formula, symmetry, case, functional, remark, result
Mo5Ge3, I4/mcm, -1.5% [110] uniaxial strain, HSEsol, -, electronic density of states near the Fermi level (within about 0.4 eV) 0.500 states/eV per atom
Ag2MgTeSe4, Imma, "ordered, space group Imma, 46% unlike pairs", SCAN+rVV10, -, electronic density of states near the Fermi level (within about 0.4 eV) 0.291 states/eV per atom
Pu, P6_3/m, -, OFR2, doubtful, electronic density of states near the Fermi level (within about 0.4 eV) 2.293 states/eV per atom; spin polarization P close to the Fermi level 35.07 %; maximum local spin moment 3.460 μ_B
Cd5SnSe3TeS2, Cm, fixed SnGe5Se3TeS2 cell, optB88-vdW, -, electronic density of states near the Fermi level (within about 0.4 eV) 0.107 states/eV per atom